Computed values

| Crystal | Case | Method | Remark | Result |
|---|---|---|---|---|
| reactant complex of the gas-phase reaction Hf(CH3O)3Cp + Si(O)(OSiH3)2 → Hf(OSi(OSiH3)2(cyclo[CHCHCHCHCH]))(CH3O)3 | singlet; second reactant: a molecular model of a silanone, which is an Si=O; surface modeled: silica | PW6B95-D3(BJ)//ωB97X-D3(BJ) | not checked against measurements | enthalpy at 298 K relative to the separated reactants -50.1 kJ/mol |
| zircon-type ZrSiO4 | iridium atom occupying a zirconium lattice site | G₀W₀@r2SCAN + r2SCAN relaxation energies | spin-orbit coupling matters here, and is left out; less sure for a partly filled d or f shell; the host's gap may be too narrow; not converged with the cell's size; not checked against measurements | transition level above valence band (+2/+1) 0.76 eV; transition level above valence band (+1/0) 2.12 eV; transition level above valence band (0/-1) 2.90 eV; transition level above valence band (-1/-3) 5.36 eV |